Compound, Case, Method, Remark, Result
clean m-HfO2(001), "Cl atom (in Cl4Ta; bonded to Ta, and to Hf of the surface; one of 2 alike) of reacted TaCl5 (split into Cl4Ta (on Hf and O) and Cl (on Hf)), coverage 0.95 per nm²", PBEsol ΔSCF on r2SCAN+rVV10 geometries, "not checked against measurements; the surface is metastable, as it has a lower form; other products may be lower", ΔBE Cl 2p3/2 vs. gaseous TaCl5 reference averaged over 5 Cl atoms bonded to Ta -1.31 eV
bare (010) face of beta-Ga2O3, "Cl atom (bonded to Mo, and to Ga of the surface; one of 2 alike) of intact adsorbed MoO2Cl2, coverage 0.73 per nm²", r2SCAN ΔSCF on r2SCAN+rVV10 geometries, "not checked against measurements; the surface is metastable, as it has a lower form; at best metastable, as a reacted form is lower", Cl 2p3/2 BE shift (reference: Cl attached to Mo in MoO2Cl2 vapor) -1.92 eV; initial-state component of the Cl 2p3/2 binding energy shift with respect to Cl bound to Mo in gaseous MoO2Cl2 -0.56 eV; final-state effect on the Cl 2p3/2 core-electron binding energy shift from Cl bonded to Mo in gaseous MoO2Cl2 -1.36 eV